Computed values

Calculations on CdCuSi2P4 (No. 82) with r2SCAN yield a density of 3.800 g/cm³, a mean distance to the nearest neighbour of 2.297 Å, a lattice constant a of 5.488 Å, a lattice constant c of 10.33 Å, a mean distance from Cu to its 4 nearest neighbours of 2.296 Å and a mean distance from Cd to its 4 nearest neighbours of 2.524 Å.
With rVV10, we obtain for the neutral tantalum vacancy (VTa) in TaMoS4 (No. 1) (36-atom cell) a density of states within about 0.4 eV of the Fermi level of 0.544 states/eV per atom.